transition-state theory on rev-vdW-DF2//r²SCAN+rVV10 run on native cobalt oxide, modelled as wurtzite CoO(0001) with 5.7 bridging OH/nm², reaction [C4H9O3P]H* + Hf(NMe2)4 → [C4H9O3P]Hf(NMe2)3* + HNMe2 (Hf(NMe2)4 = tetrakis(dimethylamido)hafnium) at a full inhibitor layer of butylphosphonic acid (bound by BuPO3H2 → PC4H10O3* + H*; 2.8 per nm²), A = 1.40 nm², P = 10 Pa (remark: not checked against measurements; an upper limit; this method nearly closes the oxide's gap; with estimated vibrations) finished: log10 of the reaction probability at 250 °C = 0.0
r²SCAN+rVV10 run on pristine (100) surface of TiN, reaction [C2H5S]* + Ru(EtCp)2 → EtCp* + [C2H5S]Ru(EtCp) (Ru(EtCp)2 = bis(ethylcyclopentadienyl)ruthenium) at a full inhibitor layer of ethanethiol (bound by EtSH → C2H5S* + ½ H2; 5.0 per nm²), A = 1.78 nm² per cell (remark: not checked against measurements; other bonds change too) finished: overall energy change of reaction from isolated reactants to isolated products = 3.80 eV
transition-state theory on r²SCAN+rVV10 run on bare Cu(100) slab, reaction Ru(tmm)(CO)3 → Ru(tmm)(CO)2* + CO* (Ru(tmm)(CO)3 = tricarbonyl(trimethylenemethane)ruthenium) at a full inhibitor layer of (dimethylamino)trimethylsilane (bound by SiMe3(NMe2) → SiC5H14N* + ½ H2; 2.0 per nm²), A = 1.01 nm², P = 10 Pa (remark: not checked against measurements; with estimated vibrations) finished: Arrhenius activation energy at 250 °C, relative to the adsorbed state = 1.69 eV, log₁₀ of the Arrhenius prefactor for the surface reaction starting from the adsorbed state, in s⁻¹, at 250 °C = 12.8, decadic logarithm of the rate coefficient in s⁻¹ for reaction out of the adsorbed state at 250 °C = -3.5, log10 of the back-reaction rate constant in s⁻¹ at 250 °C = 5.0, lg(rf / s⁻¹) per site, reverse reaction excluded, T = 250 °C = -12.4
transition-state theory on rev-vdW-DF2//r²SCAN+rVV10 run on a-Si3N4 (F: 4.3 nm⁻², NH: 4.3 nm⁻²), tetrakis(ethylmethylamido)hafnium adsorbed, A = 1.16 nm², P = 10 Pa (remark: not checked against measurements; crowded by its periodic images; one patch of a glass that a learned potential made; the slab has a lower form) finished: log₁₀ of the equilibrium fractional surface coverage of the undissociated molecule at 250 °C, reactions excluded = -8.5
optB88-vdW//r²SCAN+rVV10 run on methylated amorphous SiO2 (a model of SiOCH), with 2.8 Si-CH3 and 1.4 OH per nm², carrying the product of O-H* + Mo(MeCp)(CO)2(NO) → O-Mo(CO)2(NO)* + MeCpH, H2 adsorbed, 1.45 nm² cell (remark: not checked against measurements; one patch of a glass that a learned potential made; the slab may have a lower form) finished: energy of molecular adsorption, with negative values meaning bound = 0.00 eV
transition-state theory on rev-vdW-DF2//r²SCAN+rVV10 run on bare Ru(0001) slab, reaction Ru(tmm)(CO)3 → C7H5O3Ru* + H* (by C-H scission; Ru(tmm)(CO)3 = tricarbonyl(trimethylenemethane)ruthenium) at a full inhibitor layer of butylsilane (bound by SiH3(nBu) → SiC4H10* + H2; 6.3 per nm²), less one molecule per cell,, A = 1.57 nm², P = 10 Pa (remark: not checked against measurements; from a constrained structure, not a true saddle; the final products' energy is unknown; the inhibitors move aside, over an unknown barrier; the reference layer relaxed to a lower form; with estimated vibrations) finished: log10(r_net / s⁻¹) per site at 150 °C, competing reactions neglected = -55.9, log10(r_net / s⁻¹) per site at 250 °C, competing reactions neglected = -45.5, log10(r_net / s⁻¹) per site at 350 °C, competing reactions neglected = -38.3
transition-state theory on optB88-vdW//r²SCAN+rVV10 run on amorphous HfO2 with 6.7 OH per 100 Å² of surface, reaction [C2H5O]* + Hf(NEtMe)4 → NEtMe* + [C2H5O]Hf(NEtMe)3 (Hf(NEtMe)4 = tetrakis(ethylmethylamido)hafnium) at a full inhibitor layer of ethanol (bound by EtOH + OH* → C2H5O* + H2O; 5.9 per nm²), A = 1.19 nm², P = 10 Pa (remark: not checked against measurements; crowded by its periodic images; from a constrained structure, not a true saddle; one patch of a glass that a learned potential made; with estimated vibrations) finished: log10(r_net / s⁻¹) per site at 150 °C, competing reactions neglected = -28.1, log10(r_net / s⁻¹) per site at 250 °C, competing reactions neglected = -24.1, log10(r_net / s⁻¹) per site at 350 °C, competing reactions neglected = -21.4
r²SCAN+rVV10 run on bare W(110) slab, reaction [C4H10O3Si]H* + HfCp(NMe2)3 → [C4H10O3Si]Hf(C5H5)(NMe2)2* + HNMe2 (HfCp(NMe2)3 = (cyclopentadienyl)tris(dimethylamido)hafnium) at a full inhibitor layer of butyltrihydroxysilane (bound by Si(nBu)(OH)3 → SiC4H11O3* + ½ H2; 5.4 per nm²), less one molecule per cell,, A = 1.48 nm² per cell (remark: not checked against measurements; a product has no bond to the surface, and might desorb; the reference layer relaxed to a lower form) finished: reaction energy to the adsorbed products, relative to the separated reactants = 0.28 eV
r²SCAN+rVV10 run on pristine cubic TaN(100), distorted, reaction Hf(NMe2)4 → C8H23HfN4* + H* (by C-H scission, on the surface's metal atoms; Hf(NMe2)4 = tetrakis(dimethylamido)hafnium) at a full inhibitor layer of aniline (bound by aniline → C6H6N* + ½ H2; 3.9 per nm²), A = 1.54 nm² per cell (remark: not checked against measurements; from a constrained structure, not a true saddle; its electronic state is in doubt; the ideal slab's distortion is peculiar to this cell) finished: apparent activation energy relative to the separated reactants = 1.76 eV, activation energy Ea referenced to the adsorbed state = 2.58 eV, transition-state energy difference between the inhibited and uninhibited surfaces (inhibited − uninhibited, each at its best site) = 5.18 eV
transition-state theory on r²SCAN+rVV10 run on 2×1 reconstruction of Si(100) with one NH2 and one H coadsorbed on each dimer and NH2 at the same end of every dimer in a row, reaction [C4H9S]* + HfCl4 → Cl* + [C4H9S]HfCl3 at a full inhibitor layer of butanethiol (bound by BuSH + NH2* → C4H9S* + NH3; 3.4 per nm²), A = 1.18 nm², P = 10 Pa (remark: not checked against measurements; an unconfirmed saddle; with estimated vibrations) finished: Arrhenius activation energy at 250 °C, relative to the adsorbed state = 1.44 eV, log₁₀ of the Arrhenius prefactor for the surface reaction starting from the adsorbed state, in s⁻¹, at 250 °C = 13.1, decadic logarithm of the rate coefficient in s⁻¹ for reaction out of the adsorbed state at 250 °C = -0.8, log10 of the back-reaction rate constant in s⁻¹ at 250 °C = 6.7, log10 of the reaction probability at 250 °C = -9.8
r²SCAN+rVV10 run on clean WC(0001) (W-terminated), reaction Ru(tmm)(CO)3 → Ru(tmm)(CO)2* + CO* (Ru(tmm)(CO)3 = tricarbonyl(trimethylenemethane)ruthenium) at a full inhibitor layer of (dimethylamino)trimethylsilane (bound by SiMe3(NMe2) → SiC4H12N* + CH3*; 1.1 per nm²), A = 0.88 nm² per cell finished: qB(reacting Ru, TS) from Bader charge analysis = 0.35 e, qB(reacting C, TS) from Bader charge analysis = 0.37 e
r²SCAN+rVV10 run on bare Mo(110), reaction CoCp2 → Co(C5H5)* + C5H5* (CoCp2 = bis(cyclopentadienyl)cobalt), 1.12 nm² cell (remark: this method missed its lab check on barriers; crowded by its periodic images; from a constrained structure, not a true saddle; the adsorbed molecule has a nearly broken bond) finished: activation energy Ea referenced to the adsorbed state = 1.56 eV